Task: estimate the rev-vdW-DF2 on r2SCAN+rVV10 geometries result for the reaction Si-Si + H2S → Si-SH + H-Si of one molecule with one Si-Si bond in a-SiC:H with 42 at.% H (modeled as Si<sub>40</sub>C<sub>44</sub>H<sub>60</sub>) (at one 2.21 Å bond picked for a low transition state, with the attacked Si bonded to 1 H, 2 C and 1 Si, and the leaving Si to 3 C and 1 Si at angles of 88°, 100° and 115° to the bond) (remark: the same calculation in r2SCAN+rVV10 missed its lab check on reaction energies; the glass is a bond-switching model; other bonds change too; the attacked bond doesn't fully break).
Answer: ΔE<sub>rxn</sub> (vs. free molecule + empty glass, negative = favourable) 1.01 eV

Task: estimate the r2SCAN meta-GGA result for Ga migration by the vacancy mechanism in zinc-blende AlAs (space group F-43m) (path: the lowest for long-range travel, on Al's site, paired with a vacancy of Al, charge -3) (remark: not checked against measurements).
Answer: migration energy 1.90 eV

Task: estimate the HSE06 hybrid DFT result for the oxygen self-interstitial adjacent to a titanium substitutional on gallium in monoclinic Ga<sub>2</sub>O<sub>3</sub> (charge 0, spin 1/2, on the Ga site with 6 O at a mean 2.00 Å, about C1 symmetry, nucleus: Ga with 5 O at 1.85 to 2.01 Å, 2.01 Å from the atom with the most spin) (remark: this charge is never the stable one; the isotropic part lacks core polarization).
Answer: A<sub>iso</sub>(⁶⁹Ga) -99.1 MHz and b(⁶⁹Ga) (axial hf term, A∥ = a + 2b) -2.81 MHz

Task: estimate the RPBE-D3//r2SCAN+rVV10 result for MeOH adsorbed on bare amorphous Al2O3 (coverage 0.90 per nm², reacted: split into CH3O (on Al) and H (on O), 1 O-H bond opened) (remark: not checked against measurements; one small patch, and a learned potential made the glass; other products may be lower).
Answer: energy change on reactive adsorption of the gas-phase molecule (negative if exothermic) -1.87 eV

Task: estimate the CCSD(T)//ωB97X-D3(BJ) result for the gas-phase dissociative ionization e⁻ + GeHEt3 → GeEt3 + H⁺ + 2 e⁻ (remark: not checked against measurements).
Answer: thermochemical threshold E<sub>th</sub>(0 K) 17.26 eV

Task: estimate the PBE0-D3(BJ)/SMD//B3LYP-D4 result for the H<sub>2</sub>PO<sub>4</sub>⁻-induced splitting of the Si–N bond of the water-solvated silicon nitride cluster Si(NH<sub>2</sub>)(OH)<sub>2</sub>-NHSiH<sub>3</sub> (3 additional explicit H₂O, etchant at 1 mol L⁻¹, associative reaction path) (remark: this method missed its lab check; the change with temperature is unreliable; probably overstates the barrier, as another protonated group would leave first; ωB97M-V's Si-N barriers are far below those from measured etch rates).
Answer: per-bond log10 TST rate (rate in s⁻¹) for 1 M etchant at T = 80 °C 7.5 and per-bond log10 TST rate (rate in s⁻¹) for 1 M etchant at T = 160 °C 7.0

Q: What does RPBE on rescaled r2SCAN geometries give for nitrogen trapped by the carbon vacancy in CNb (space group No. 225) (N coordinated by 6 Nb, vacancy formation energy included, N from NH<sub>3</sub> releasing H<sub>2</sub>, removed C referenced to elemental C) (remark: not checked against measurements; the defect's cell may have distorted, which slightly raises its energy)?
A: The E<sub>sol</sub> (no ZPE) is 0.40 eV and the solution energy including r2SCAN zero-point energy is -0.03 eV.

Q: What does B3LYP-D4/C-PCM give for the transition state in the aqueous cleavage of the Si-N bond of Si(CH3)3-NHSiH3 (a cluster model of SiCN) by HF with HCl (3 further explicit waters, etchant at 1 mol/L, its parts already together, direct path with no adduct; at this point: Si-F forms, Si-N breaks and 2 H transfers)?
A: The Si–N distance to the leaving group is 1.996 angstrom, the absolute value of the imaginary frequency is 216 cm^-1, the forming Si–F bond distance is 2.145 angstrom and the attack angle relative to the bond to the leaving group is 178 degrees.

Q: What does r2SCAN+rVV10 give for the band of the symmetric N-C stretch of CH3 bonded to N (2 modes per cell) at the reacting site after the step O-H* + Mo(NMe2)4 → O-Mo(NMe2)3* + HNMe2 on α-cristobalite SiO<sub>2</sub>(101) surface with 4.9 single silanol groups per nm² (1.6 nm² per periodic cell) (remark: such values missed their lab check in r2SCAN+rVV10; the product may have lower forms)?
A: The min. harmonic freq. in the band is 921 cm^-1, the ω<sub>harm</sub> (highest mode of the band) is 939 cm^-1, the vibrational wavenumber (harmonic, probing field normal to the surface) is 921 cm^-1 and the infrared absorption wavenumber (harmonic approx., in-plane field) is 930 cm^-1.

Q: What does HISS give for Fe_Ga with an additional H near the a-SiO<sub>2</sub>/a-InGaZnO<sub>4</sub> interface, model 2 (4.1 Å into the a-InGaZnO<sub>4</sub> from interface 1) (remark: one site in one model; includes a wider rearrangement of the stack; an unsure charge correction; not checked against measurements)?
A: The energy released on binding a free H atom, with the defect in charge state +2 both before and after is 5.04 eV, the energy released on binding a free H atom, with the defect in charge state +1 both before and after is 5.15 eV, the detachment energy of hydrogen as a free atom when the Fermi level lies at the valence band edge of amorphous InGaZnO<sub>4</sub> is 5.04 eV and the E<sub>bind</sub> of H (isolated-atom reference, positive = stable against loss of the atom), E<sub>F</sub> at mid-gap of amorphous InGaZnO<sub>4</sub> is 4.28 eV.

Task: estimate the LAK on r2SCAN geometries result for a Zn atom (neighbours O at 1.91, 1.96, 2.04 and 2.05 Å; nearest metal Ga at 2.98 Å; 2.41 Å from the defect) at interstitial H (charge +1; as a hydroxyl; nearest metals Zn at 2.4 Å, Ga at 2.5 Å, In at 2.7 Å, Zn at 2.8 Å and Zn at 2.9 Å) in non-crystalline In–Ga–Zn oxide with [In]:[Ga]:[Zn] = 1:2:1 (remark: such values missed their lab check; a learned potential made the glass).
Answer: ⁶⁷Zn quadrupolar coupling constant C_Q 27.1 MHz and asymmetry parameter of the nuclear quadrupole interaction 0.44

Q: What does r2SCAN meta-GGA give for an O atom (bonded to 3 Ga and 1 Zn; to 2 Ga and 1 Zn without the defect; 3.43 Å from the defect) at interstitial H (charge -1; as a hydroxyl; nearest metals Ga at 2.4 Å, Ga at 2.5 Å, Ga at 2.6 Å, Ga at 3.0 Å and In at 3.1 Å) in non-crystalline In–Ga–Zn oxide with [In]:[Ga]:[Zn] = 1:4:1 (remark: such values missed their lab check; a learned potential made the glass; metals trap two of the electrons, and in HSE06 such forms are almost never as stable as charge +1)?
A: The ¹⁷O QCC (C_Q) is -2.32 MHz and the asymmetry parameter of the nuclear quadrupole interaction is 0.28.

Q: What does HSE06 hybrid DFT give for Tc on Si's site in beta-Si3N4 (space group P63/m) (charge +1, spin 1, about Cs symmetry, nucleus: N with 2 Si at 1.73 to 1.75 Å and 1 Tc at 1.88 Å, 1.88 Å from the atom with the most spin, mean of 2 alike)?
A: The integrated p spin density inside the atomic PAW sphere is 0.073 electrons.

Q: What does DFT (PBEsol) give for Bi_6 cluster on monolayer WS<sub>2</sub> (most stable cluster geometry obtained, surface reaction not included) (remark: the same calculation in r2SCAN+rVV10 missed its lab check)?
A: The energy gain per atom on clustering of isolated adatoms (positive if clustering is favourable) is 2.21 eV, the energy required to detach a single atom from the cluster onto the bare surface as an isolated adatom is 2.71 eV, the E<sub>b</sub> = (E<sub>slab</sub> + n E<sub>atom</sub> − E<sub>cluster</sub>/slab)/n is 2.44 eV, the E<sub>frag</sub> (4 + 2 atoms, fragments adsorbed) is 1.50 eV and the E<sub>frag</sub> (3 + 3 atoms, fragments adsorbed) is 2.75 eV.

Task: estimate the r2SCAN on r2SCAN+rVV10 geometries result for a C atom (bonded to 3 H and N; C-N 1.45 Å) of intact adsorbed Mo(NMe2)4 on clean (110) surface of molybdenum (coverage 0.89 × 10¹⁴ cm⁻²) (remark: partly dissociated, with a bond stretched by over 18%).
Answer: C Bader charge (ground state) 0.35 e

Q: What does DD-r2SCAN give for a tin substitutional on hafnium in zircon-type HfO<sub>4</sub>Si (N↑ − N↓ equivalent to 1 μB at q = -1 and 0 μB at q = -2) (remark: one charge is never the lowest (negative U); such values missed their lab check)?
A: The lattice relaxation energy in charge state -1, starting from the relaxed structure of charge state -2 is 1.37 eV, the Huang–Rhys factor S for relaxation in charge state -1 from the geometry of charge state -2 is 27, the effective mode energy in charge state -1, one-dimensional -1/-2 configuration coordinate is 45 meV, the lattice relaxation energy in charge state -2, starting from the relaxed structure of charge state -1 is 1.39 eV, the Huang–Rhys factor S for relaxation in charge state -2 from the geometry of charge state -1 is 29 and the effective mode energy in charge state -2, one-dimensional -1/-2 configuration coordinate is 42 meV.

Q: What does r2SCAN+rVV10 give for the reaction Se-Se + H2 → Se-H + H-Se of one molecule with one Se-Se bond in non-crystalline As<sub>2</sub>Se<sub>3</sub> (at one 2.37 Å bond picked for a low transition state, with the attacked Se bonded to 1 Se and 1 As, and the leaving Se to 1 Se and 1 As at an angle of 86° to the bond, at the transition state) (remark: a learned potential made the glass; other bonds change too)?
A: The imaginary vibrational frequency with the remaining glass atoms frozen is 239 cm^-1, the Se···Se separation between the attacked centre and the departing atom is 3.96 angstrom, the Se–H attack distance (target atom to the attacking atom of the molecule) is 1.85 angstrom, the distance between the attacking H of the molecule and the transferred H is 0.86 angstrom and the distance between the leaving Se and the transferred H is 1.95 angstrom.

Task: estimate the RPBE//rev-vdW-DF2 result for SiH4 adsorbed on Ru/Si-terminated CsCl-type RuSi(110) precovered with 6.2 CO per nm² (0.97 nm² cell) (remark: the same calculation in rev-vdW-DF2 missed its lab check on clean surfaces; it may split as it lands).
Answer: E<sub>ad</sub> (negative = bound) 0.01 eV

Task: estimate the PBEsol ΔSCF on r2SCAN geometries result for a scandium substitutional on aluminum adjacent to an oxygen substitutional on nitrogen in AlN (charge -1, atom: Al with 1 O at 1.77 Å and 3 N at 1.87 to 1.91 Å, 1.8 Å from the defect) (remark: such values missed their lab check, which had only other elements).
Answer: ΔE<sub>B</sub>(Al 2p) relative to the perfect crystal -0.23 eV

Task: estimate the RPBE//rev-vdW-DF2 result for the HfI<sub>4</sub>/HfSi(210) adsorption system (Si-terminated surface, crystal axes chosen so that b < c < a) (remark: the same calculation in rev-vdW-DF2 missed its lab check).
Answer: E<sub>ad</sub> (negative = bound) -1.46 eV and formation energy relative to Hf(s), HI(g) and H<sub>2</sub>(g) -6.42 eV

Q: What does r2SCAN meta-GGA give for the fluorine self-interstitial adjacent to a lanthanum substitutional on calcium in cubic CaF<sub>2</sub> (most stable configuration of each charge state) (remark: not checked against measurements)?
A: The relaxation volume at charge +1, Fermi level at the top of the valence band is 16.2 Å3 and the relaxation volume in charge state +1 with the Fermi level at the conduction band minimum is 26.9 Å3.

Q: What does RPBE//r2SCAN+rVV10 give for the reaction HCl(g) → HCl(surface, split or whole) on GaN(0001) with 75% of the surface Ga atoms terminated by NH<sub>2</sub> and 25% by NH<sub>3</sub>, after adsorption of 1.9 HCl/nm² (1.05 nm² slab cell) (remark: not checked against measurements; a rebuilt layer, which a real surface needn't reach; the polar slab has an unscreened field)?
A: The mean differential reaction energy over the range from zero to this coverage is -1.15 eV and the average ΔE of reaction over the coverage range from 1.0 per nm² to the present coverage is -1.28 eV.

Q: What does r2SCAN+rVV10 give for single bismuth atom on free-standing graphene with a four-atom vacancy centred on one C with its three neighbours, its 6 edge atoms each bonded to one H (remark: this method missed its lab check)?
A: The E<sub>bind</sub> at the most favourable binding site, free-atom reference, positive when bound is 0.36 eV and the most favorable site energy, adatom on the perfect sheet as reference is -0.18 eV.

Q: What does rev-vdW-DF2 give for H<sub>2</sub>O* + O* → 2 OH* on the Ir(100) surface (remark: not checked against measurements)?
A: The reaction energy with each species adsorbed separately is -0.47 eV.